Calculated properties

When a freestanding (101)-oriented ZrO2 thin film 8 cation layers thick, cut from the ferroelectric orthorhombic Pca2_1 phase (polar axis ∥ c, double-sided HF adsorption at 1 per 37 Å² per face) is calculated with PBEsol on r2SCAN+rVV10 geometries (remark: not checked against measurements; includes the effect of the field from its faces' net charge; it may have no barrier to the lower form; only metastable), the excess energy per surface area (mean of both faces, relative to the crystal and free HF at 0 K) is 0.668 J/m² and the energy relative to the bulk monoclinic (P21/c) phase and free HF at 0 K is 245.5 meV per cation.

We ran r2SCAN+rVV10 on a freestanding (001)-oriented Hf0.5Zr0.5O2 thin film 7 cation layers thick, cut from the ferroelectric orthorhombic Pca2_1 phase (polar axis: c, ordering: alternate Hf and Zr planes, adsorbates: none, face labels: by as-cut polarization) (remark: not checked against measurements; the film left that phase as it relaxed, and what it became depends on the search) and found that its excess energy per surface area (mean of both faces, relative to the crystal) is 1.785 J/m² and its vacuum level at the polarization's positive face minus that at its negative face is 0.07 eV.

We ran PBEsol on r2SCAN+rVV10 geometries on a self-supporting (011)-cut sheet of orthorhombic HfO2 (polar space group Pmn2_1, No. 31) made up of 5 layers of cations (indexed on a 3.4 × 5.1 × 3.8 Å cell, at -1.5% biaxial strain, bare, faces named by its polarization as cut) (remark: not checked against measurements; the film left that phase as it relaxed, and what it became depends on the search) and found that its excess energy per surface area (mean of both faces, relative to the equally strained crystal) is 0.839 J/m², its energy relative to the bulk monoclinic (P21/c) phase without strain is 353.0 meV per cation and its vacuum level at the polarization's positive face minus that at its negative face is 0.00 eV.